formula, space group, case, functional, remark, result
(10-10)-oriented AcOH surface, "R-3m, #166", 6.0 Å slab, LDA, -, ionization energy 4.09 eV
Sn2GeSi, "I2_12_12_1, #24", -, r2SCAN, -, lattice parameter along the a axis 6.067 Å; b lattice parameter 6.069 Å; cell length c 12.05 Å
In2Ga2Al2N3AsP2, "P1, #1", -, HSE06, doubtful: it includes the strain energy of another functional's geometry, enthalpy of formation -0.30 eV atom⁻¹
CaCuSn, Pnma, "neutral Ca interstitial, 24-atom cell", OFR2, -, electronic DOS in a window of about ±0.4 eV centered on the Fermi energy 0.443 states/eV per atom
(110)-oriented W2MoGe3Si3 surface, "I4mm, #107", 4.6 Å slab, r2SCAN, -, electronic DOS in a window of about ±0.2 eV centered on the Fermi energy 0.524 states/eV per atom
(100)-oriented ScHfTi2Sb2 surface, "I4mm, #107", 9.9 Å slab, SevenNet-l3i5 (machine-learned potential), -, E_surf 1.21 J/m^2
Nb14VSn, "P4/mmm, #123", "tantalum on the niobium site (Ta_Nb) (site 3 of 5), 1 of 28 replaced", r2SCAN, -, lattice parameter along the a axis 6.609 Å; cell length c 6.586 Å; mean distance between the dopant and its 8 nearest neighbours 2.874 Å; ΔV/V (per-atom volumes) -0.028 %
(100)-oriented MnIr2Co surface, "I-4m2, #119", 5.5 Å slab, PBEsol+DMFT, -, largest lasting magnetic moment of any d shell in the paramagnetic regime 3.722 μ_B; maximum equal-time d-shell moment 3.853 μ_B